Calculated properties

hexagonal YRu₂Zn₃ (P6/mmm, hexagonal)
functional: PBEsol+DMFT
largest lasting magnetic moment of any d shell in the paramagnetic regime: 0.173 μB
instantaneous d-shell moment (maximum over sites): 1.442 μB
mass enhancement factor: 1.173

tetragonal Rh₈Co (I4/mmm, tetragonal), pressurized to 4 GPa
functional: PBEsol+DMFT
largest lasting magnetic moment of any d shell in the paramagnetic regime: 0.671 μB
instantaneous d-shell moment (maximum over sites): 1.672 μB
mass enhancement factor: 1.358

monoclinic CrMn₂I₆ (C2/m, monoclinic), (001) in-plane biaxial strain of +1%, no out-of-plane cell relaxation
functional: PBEsol+DMFT
largest lasting magnetic moment of any d shell in the paramagnetic regime: 4.882 μB
instantaneous d-shell moment (maximum over sites): 4.893 μB

orthorhombic Ru₂In₃Pb (Pmmm, orthorhombic)
functional: PBEsol+DMFT
largest lasting magnetic moment of any d shell in the paramagnetic regime: 0.104 μB
instantaneous d-shell moment (maximum over sites): 1.456 μB
mass enhancement factor: 1.134

monoclinic Ca₂Fe₂N₃ (C2/m, monoclinic), [010] axis strained uniaxially by -1.6%
functional: PBEsol+DMFT
largest lasting magnetic moment of any d shell in the paramagnetic regime: 1.027 μB
instantaneous d-shell moment (maximum over sites): 2.172 μB
mass enhancement factor: 2.119

cubic Rb₃CoH₆ (Fm3̄m, cubic)
functional: PBEsol+DMFT
largest lasting magnetic moment of any d shell in the paramagnetic regime: 0.034 μB
instantaneous d-shell moment (maximum over sites): 1.169 μB

tetragonal Mn₂PtNiN (P4/mmm, tetragonal), pressurized to 10 GPa
functional: PBEsol+DMFT
largest lasting magnetic moment of any d shell in the paramagnetic regime: 3.449 μB
instantaneous d-shell moment (maximum over sites): 3.637 μB

tetragonal ordered LaNiSn₀.₅Si₀.₅As (P4mm, tetragonal), under biaxial strain of +0.5% in the (001) plane
functional: PBEsol+DMFT
largest lasting magnetic moment of any d shell in the paramagnetic regime: 0.068 μB
instantaneous d-shell moment (maximum over sites): 0.977 μB
mass enhancement factor: 1.146

orthorhombic Ba₄TiRuO₈ (Cmmm, orthorhombic), [010] axis strained uniaxially by -1.5%
functional: PBEsol+DMFT
largest lasting magnetic moment of any d shell in the paramagnetic regime: 1.628 μB
instantaneous d-shell moment (maximum over sites): 2.007 μB

Ti2IrRhCo2Al2 (P-4m2)
functional: PBEsol+DMFT
largest lasting magnetic moment of any d shell in the paramagnetic regime: 0.671 μB
instantaneous d-shell moment (maximum over sites): 1.551 μB
mass enhancement factor: 1.970

tetragonal ordered NiS₀.₅Se₀.₅ (I4̄m2, tetragonal)
functional: PBEsol+DMFT
largest lasting magnetic moment of any d shell in the paramagnetic regime: 0.272 μB
instantaneous d-shell moment (maximum over sites): 1.026 μB
mass enhancement factor: 1.707

tetragonal Cu₃FeS₄ (I4̄2m, tetragonal)
functional: PBEsol+DMFT
largest lasting magnetic moment of any d shell in the paramagnetic regime: 1.691 μB
instantaneous d-shell moment (maximum over sites): 2.357 μB
mass enhancement factor: 2.459

trigonal Cu₃Pb₃Se₅Te (P3m1, trigonal), constrained to the Sn₃Pb₃Se₅Te lattice
functional: PBEsol+DMFT
largest lasting magnetic moment of any d shell in the paramagnetic regime: 0.009 μB
instantaneous d-shell moment (maximum over sites): 0.226 μB
mass enhancement factor: 1.000

orthorhombic La₂Cu₂O₅ (Pbam, orthorhombic), under biaxial strain of +0.8% in the (100) plane
functional: PBEsol+DMFT
largest lasting magnetic moment of any d shell in the paramagnetic regime: 0.779 μB
instantaneous d-shell moment (maximum over sites): 0.921 μB

hexagonal Hf₃Pd₂Al₃ (P6̄2m, hexagonal), [11̄00] axis strained uniaxially by -3%
functional: PBEsol+DMFT
largest lasting magnetic moment of any d shell in the paramagnetic regime: 0.019 μB
instantaneous d-shell moment (maximum over sites): 0.845 μB
mass enhancement factor: 1.005

V4S5Se2Te (P3m1)
functional: PBEsol+DMFT
largest lasting magnetic moment of any d shell in the paramagnetic regime: 0.623 μB
instantaneous d-shell moment (maximum over sites): 1.900 μB
mass enhancement factor: 1.564